Within r²SCAN, Ga2TaZr3 (Fmm2) is found to have a compression modulus of 132 GPa.

Within r2SCAN+rVV10, C6H16Cl2GeP2 (C2/c) is found to have an E_form of -0.3 eV/atom.

Within r2SCAN+U, CaMn(SO4)2 (C2/m) is found to have a compression modulus of 58 GPa.

C10H8FNO4 (P-1) was studied in r2SCAN+rVV10, where its electron density-of-states effective mass equals 8.0 m_e, its electron effective density of states (Nc) at 300 K equals 5.7e+20 per cm³, its energy distance from the lowest conduction band to the next equals 0.02 eV, its effective mass (holes) equals 5.1 m_e, its mh* (DOS) equals 5.8 m_e and its valence band effective density of states Nv at 300 K equals 3.5e+20 per cm³.

AgYbS2 (I4_1/amd) was studied in r²SCAN, where its centre of gravity of the occupied S 3p states with respect to the Fermi energy equals -2.83 eV.

Pd3TiLa2Sb4 (P-4m2) was studied in r2SCAN+SOC, where its MAE/V equals -0.28 MJ/m³, its E_MAE equals -0.40 meV per magnetic atom and its net spin magnetization equals 0.09 T.

Within r²SCAN, MnMg4Se5 (Cm) is found to have a ⟨μ_spin(Mn)⟩ including induced moments of 4.95 μB.

Within r²SCAN, Zn2MgY2 (P4/mbm) is found to have an absorptive part of the interband relative permittivity at 3 eV of 6.0 and an absorptive part of the interband relative permittivity at 5 eV of 6.0.

PuInPbBr6 (P-31c) was studied in HSE06, where its calculated band gap Eg equals 2.6 eV.

Within r2SCAN shifted to the HSE06 gap, BaV2O8Se (Pnma) is found to have a direct optical absorption onset E_onset at 1 μm⁻¹ of 3.38 eV, a calculated excess of the optical onset over the energy gap of 0.13 eV, a direct optical absorption onset E_onset at 10 μm⁻¹ of 3.72 eV, a 589 nm absorption coefficient due to k-conserving transitions of 0.00 per μm and an ideal PCE at 0.5 μm absorber thickness (direct transitions only) of 1.8 %.

AlPt2TiCa (I-4m2) was studied in r²SCAN, where its shear modulus μ equals 32.1 GPa, its Young's modulus (Y) equals 88.4 GPa, its transverse contraction ratio equals 0.37, its ρ equals 8.71 g/cm3, its hydrostatic bulk modulus equals 116 GPa and its A^U equals 0.78.

Within r²SCAN, BeScB4 (Pbam) is found to have a bare Drude plasma energy of 4.76 eV, a minimum principal-axis bare plasma energy ħω_p,min of 3.06 eV, a ħω of the lowest plasmon of 20.31 eV, a solar absorptance of an opaque sample of 47 %, a luminous transmittance of a 10 nm thick film of 43 % and a width of the energy range where the principal components of Re ε differ in sign of 0.00 eV.